Computed values

CsC2O2 in C2/m, +2.4% uniaxial strain along [010], other dimensions held | DFT (r2SCAN) | mean distance to the nearest neighbour: 1.623 Å | shortest distance from Cs to its first shell of neighbours: 3.103 Å | longest distance from Cs to its first shell of neighbours: 3.206 Å
Fe$_2$As$_2$O$_7$ in C2/m | DFT (PBEsol) (remark: doubtful) | mean distance to the nearest neighbour: 1.796 Å | lattice constant b: 8.456 Å | lattice constant c: 5.034 Å | mean distance from the As site to its 4 nearest neighbours: 1.743 Å